compound, symmetry, theory, result
MnVCl4, Imma, DFT-HSE06, calculated least direct gap 3.88 eV
LiCr2PaO8, No. 119, DFT-r2SCAN, electron mass (along c) 1.1 m_e
ScPd2In3, Pmc21, DFT-r2SCAN, elastic constant (C11) 109 GPa; elastic constant (C12) 80.5 GPa; elastic constant (C13) 93.9 GPa; elastic constant (C22) 134 GPa; elastic constant (C23) 80.8 GPa; elastic constant (C33) 133 GPa
Sr3Pd2Zn2P4, No. 164, DFT-r2SCAN, daylight through a 10 nm film 54 %; width of hyperbolic range 0.47 eV; mean interband ε2 from 800 to 2500 nm 4.8